{"compound": "BaLa3", "space_group": "P4/mmm, No. 123", "system": "(110) slab, 7.9 Å film", "method": "r²SCAN+SOC", "density of states within about 0.2 eV of the Fermi level [states/eV per atom]": 1.666}
{"compound": "InGa2Sn", "space_group": "P4/nmm, No. 129", "system": "(100) slab, 9.8 Å film", "method": "TM", "work function [eV]": 3.90}
{"compound": "NbIr", "space_group": "P4/mmm", "system": "Al substituting for Ir, 1 in 16", "method": "DFT-r2SCAN", "density of states within about 0.4 eV of the Fermi level [states/eV per atom]": 0.734}
{"compound": "K2MnH6", "space_group": "Fm-3m, No. 225", "system": "(110) slab, 11.4 Å film", "method": "DFT-PBEsol", "electron affinity [eV]": 3.66}
{"compound": "TbRh2Ge2", "space_group": "I4/mmm, No. 139", "system": "(100) slab, 6.1 Å film", "method": "DFT-PBEsol", "surface energy [J/m2]": 1.80}
{"compound": "La5Si3O", "space_group": "P63/mcm, No. 193", "system": "S substituting for O, 1 in 4", "method": "DFT-r2SCAN", "remark": "doubtful", "substitution energy [eV]": 1.69}
{"compound": "Ag7In3", "space_group": "C2/m, No. 12", "method": "WC", "remark": "doubtful: it includes the strain energy of another functional's geometry", "formation energy [eV/atom]": -0.04}
{"compound": "Mo2SSe2Te", "system": "neutral vacant Mo site (next to 2 S, 2 Se and 2 Te) in a sheet, 36-atom cell", "method": "DFT-PBEsol", "remark": "doubtful", "work function [eV]": 4.54}
{"compound": "In2Ga2N3As", "space_group": "Cm, No. 8", "system": "(010) slab, 6.8 Å film", "method": "DFT-PBEsol", "calculated band gap [eV]": 0.58}
{"compound": "Ni7Ag2", "space_group": "P-31m, No. 162", "system": "neutral Ni-on-Ag antisite defect, 27-atom cell, Ni-rich", "method": "DFT (LDA)", "remark": "doubtful: it includes the strain energy of another functional's geometry", "formation energy [eV]": 0.80}
{"compound": "Ta3TeS", "space_group": "Cmcm, No. 63", "method": "rMS-RPBEl", "density of states within about 0.4 eV of the Fermi level [states/eV per atom]": 0.601}
{"compound": "IrBiP", "space_group": "P21/c", "method": "PET-OMat-S (machine-learned potential)", "volume [Å³/atom]": 20.3}